Simulation summary

According to r2SCAN with HSE06 band edges, a Hf-site vacancy in ordered BaHf0.5Ti0.5O3 (space group P4mm) (remark: further charges may be stable) has a unpaired electrons (charge +2) of 0.00, a unpaired electrons (charge +1) of 1, a unpaired electrons (charge 0) of 2 and a unpaired electrons (charge -4) of 0.00.

At the r2SCAN with HSE06 band edges level, a N atom occupying an O lattice site in barium aluminum niobate (Ba2AlNbO6) (space group Fm-3m) shows a unpaired electrons (charge +1) of 2, a unpaired electrons (charge 0) of 1 and a unpaired electrons (charge -1) of 0.00.

According to r2SCAN with HSE06 band edges, a Ca-site vacancy in ordered Ba0.5Ca0.5CO3 (space group P21/m) (remark: further charges may be stable) has a unpaired electrons (charge -1) of 1 and a unpaired electrons (charge -2) of 0.00.

According to r2SCAN with HSE06 band edges, Cu on Sn's site in Cu2BeSnSe4 (space group I-4) (remark: further charges may be stable) has a unpaired electrons (charge 0) of 3, a unpaired electrons (charge -1) of 2 and a unpaired electrons (charge -2) of 1.

At the r2SCAN with HSE06 band edges level, H at an interstitial site in Hg1 Na2 O2 (space group I4/mmm) (remark: further charges may be stable) shows a unpaired electrons (charge +1) of 0.00 and a unpaired electrons (charge 0) of 1.

According to r2SCAN+rVV10 with HSE06 band edges, a vanadium atom occupying a Ti lattice site in O3 Sn1 Ti1 (space group P21/m) (remark: further charges may be stable) has a unpaired electrons (charge +1) of 0.00, a unpaired electrons (charge 0) of 1, a unpaired electrons (charge -1) of 2 and a unpaired electrons (charge -3) of 2.

According to r2SCAN with HSE06 band edges, an O self-interstitial in I3 Na1 O8 (space group P-4) (remark: further charges may be stable) has a unpaired electrons (charge +2) of 2, a unpaired electrons (charge +1) of 1 and a unpaired electrons (charge -2) of 0.00.

According to r2SCAN with HSE06 band edges, an O self-interstitial in Ag1 O5 P1 Sn1 (space group C2/c) (remark: further charges may be stable) has a unpaired electrons (charge 0) of 0.00, a unpaired electrons (charge -1) of 1 and a unpaired electrons (charge -2) of 0.00.